DFT results

amorphous InGaZnO4 (cooled at 270 K/ps), interstitial H (charge -1) | r2SCAN (remark: not checked against measurements; a learned potential made the glass; without the cell's charged background, about 0.2 eV higher per unit of positive charge; with the core hole its sign may differ; some sites aren't minima in HSE06; some sites include a lasting rearrangement of the glass; most sites probably have a lower form) | site-averaged initial-state chemical shift of the O 1s binding energy (mean for neighbouring O atoms up to 4 Å from the defect, relative to their own defect-free values, 32 defect sites): -0.13 eV | initial-state O 1s binding energy shift (averaged over O atoms within 4 Å of the defect, relative to the same atoms in the defect-free structure, minimum of 32 sites): -0.38 eV | O 1s core-level shift ΔEB in the initial-state approximation, averaged over all O within 4 Å of the defect and referenced to those atoms without the defect (highest value among 32 sites): 0.06 eV